Simulation summary

## Zr-Pd-Zn compound ZrPd5Zn4 in #123
r2SCAN+SOC results
average DOS within approximately ±0.4 eV of the Fermi level: 0.408 states/eV per atom

## Ba-Pt-In compound BaPt4In in #216, neutral vacancy on the barium sublattice, 24-atom cell
DFT-r2SCAN results
average DOS within approximately ±0.4 eV of the Fermi level: 0.581 states/eV per atom

## MnFe2Co2 in P3m1, Al substituting for Co (site 4 of 4), 25% Al
DFT-PBEsol results
remark: doubtful
average DOS within approximately ±0.4 eV of the Fermi level: 1.266 states/eV per atom
spin polarization near EF: -1.07 %
total spin moment per cell: 5.398 μ_B
largest single-site spin moment (m_max): 1.925 μ_B

## CaCu2O3 (calcium copper oxide) in #59, nitrogen incorporated on the oxygen sublattice (4-fold site), 1 in 24
DFT (LDA) results
average DOS within approximately ±0.4 eV of the Fermi level: 0.285 states/eV per atom

## D019 Mg3Y
AM05 results
average DOS within approximately ±0.4 eV of the Fermi level: 0.777 states/eV per atom

## La-Ag-Ga compound LaAgGa6 in #123
r2SCAN-L results
average DOS within approximately ±0.4 eV of the Fermi level: 0.273 states/eV per atom

## Sr2Ir4InGe3 (strontium iridium indium germanide) in #115, neutral germanium antisite on the iridium site (site 1 of 3), 30-atom cell
BEEF-vdW results
average DOS within approximately ±0.4 eV of the Fermi level: 0.477 states/eV per atom

## In-Ag compound In3Ag5 in #38
vdW-DF2 results
average DOS within approximately ±0.4 eV of the Fermi level: 0.279 states/eV per atom

## Ta3MoAsP3 in #38, vanadium incorporated on the molybdenum sublattice, 16.7% V
DFT-HSE06 results
average DOS within approximately ±0.4 eV of the Fermi level: 0.260 states/eV per atom

## In2TeSe in #166, sulfur incorporated on the selenium sublattice, 1 in 7
DFT-HSE06 results
average DOS within approximately ±0.4 eV of the Fermi level: 0.418 states/eV per atom

## Nb3WC4 (niobium tungsten carbide) in #42
BEEF-vdW results
average DOS within approximately ±0.4 eV of the Fermi level: 0.617 states/eV per atom

## δ-Pd2Al3 in P-3m1, W substituting for Al (6-fold site), 5.56% W
HISS results
average DOS within approximately ±0.4 eV of the Fermi level: 0.264 states/eV per atom

## Mn-Co-Sn compound MnCo2Sn in #225
optB88-vdW results
average DOS within approximately ±0.4 eV of the Fermi level: 0.436 states/eV per atom
spin polarization near EF: 47.39 %
largest single-site spin moment (m_max): 3.203 μ_B
experiment: ordered moment = 3.6 μB (L2_1, for Mn)

## Zr5Pb3Se in P63/mcm
r2SCAN+SOC results
average DOS within approximately ±0.4 eV of the Fermi level: 0.472 states/eV per atom

## cubic ZrN, yttrium incorporated on the zirconium sublattice, 1 in 16
DFT-r2SCAN results
average DOS within approximately ±0.4 eV of the Fermi level: 0.309 states/eV per atom

## ZrTiSe4 (zirconium titanium selenide) in #10, scandium incorporated on the titanium sublattice, 1 in 4
vdW-DF-C09 results
average DOS within approximately ±0.4 eV of the Fermi level: 0.213 states/eV per atom

## Ca-La-Au compound CaLa5Au6 in #12, neutral calcium interstitial, 24-atom cell
r2SCAN+SOC results
average DOS within approximately ±0.4 eV of the Fermi level: 0.739 states/eV per atom

## Ti3InN2 (titanium indium nitride) in #194, neutral hydrogen interstitial, 48-atom cell
DFT-PBEsol results
average DOS within approximately ±0.4 eV of the Fermi level: 0.494 states/eV per atom

## A15 Mo3Ge, tungsten incorporated on the molybdenum sublattice, 8.33% W
r2SCAN-L results
average DOS within approximately ±0.4 eV of the Fermi level: 0.500 states/eV per atom

## Ti2CrIr2CoGa2 in #115, copper incorporated on the chromium sublattice, 1 in 4
DFT-r2SCAN results
average DOS within approximately ±0.4 eV of the Fermi level: 0.360 states/eV per atom
spin polarization near EF: 17.66 %
largest single-site spin moment (m_max): 3.274 μ_B

## Zr8NO3 in #12, neutral carbon interstitial, 36-atom cell
DFT-HSE06 results
average DOS within approximately ±0.4 eV of the Fermi level: 0.286 states/eV per atom

## VZrS2Se2 in P-3m1, As substituting for Se, 12.5% As
rev-vdW-DF2 results
average DOS within approximately ±0.4 eV of the Fermi level: 0.457 states/eV per atom
spin polarization near EF: 34.27 %
total spin moment per cell: 2.939 μ_B
largest single-site spin moment (m_max): 1.007 μ_B

## Sc-V-Ru compound Sc4VRu5 in #123, neutral scandium antisite on the ruthenium site (site 2 of 3), 40-atom cell
DFT-r2SCAN results
average DOS within approximately ±0.4 eV of the Fermi level: 0.652 states/eV per atom

## PtSTe in C2/m, neutral S-on-Pt antisite, 36-atom cell
DFT-r2SCAN results
average DOS within approximately ±0.4 eV of the Fermi level: 0.254 states/eV per atom